| crystal | symmetry | method | remark | result |
|---|---|---|---|---|
| HfNbCrN<sub>3</sub> | C2/m, no. 12 | DFT (r2SCAN) | not the ground state | E<sub>f</sub> -1.26 eV per atom |
| Cd2Sn2As3P | Fmm2 | SevenNet-0 (machine-learned potential) | - | volume 28.5 A^3/atom |